DFT results

| Compound | System | Theory | Remark | Result |
|---|---|---|---|---|
| amorphous In-Zn-O with In:Zn = 2:1 | O atom (bonded to 4 In; 2.64 Å from the defect) at an O vacancy with one H 3.3 Å away (charge -1; as H on metal; the missing O was bonded to 3 In and 1 Zn; the metals nearest to the vacant site are In at 1.8 Å, In at 1.9 Å, In at 2.0 Å, In at 3.4 Å and In at 3.5 Å) | HSE06 on r2SCAN geometries | such values missed their lab check; a learned potential made the glass; metals trap two of the electrons, and in HSE06 such forms are almost never as stable as charge +1 | C_Q(¹⁷O) -1.11 MHz |
| amorphous In-Ga oxide (In:Ga = 1:5) | O atom (bonded to 1 In and 2 Ga; to 2 Ga without the defect; 2.88 Å from the defect) at interstitial H (charge -1; as H on metal; nearest metals In at 1.8 Å, Ga at 2.5 Å, Ga at 2.7 Å, Ga at 2.9 Å and Ga at 3.0 Å) | r²SCAN | such values missed their lab check; a learned potential made the glass; usually not the lowest form at this charge; the sign means little, as η is near 1 | C_Q(¹⁷O) -4.11 MHz; asymmetry parameter of the nuclear quadrupole interaction 0.93 |